First-principles data

formula  space group  theory  result
Nb4HfN5  I4/m, No. 87  DFT (PBEsol)  elastic modulus C33 773.6 GPa; elastic modulus C44 92.31 GPa; isotropic Poisson ratio (VRH) 0.298; vL (polycrystal) 7.267 km/s; polycrystalline transverse sound velocity 3.897 km/s; Debye temperature from elastic wave velocities 586.9 K
Ru8GeSi7  P4/mmm, No. 123  DFT (PBEsol)  elastic modulus C33 510.9 GPa; elastic modulus C44 76.91 GPa; isotropic Poisson ratio (VRH) 0.320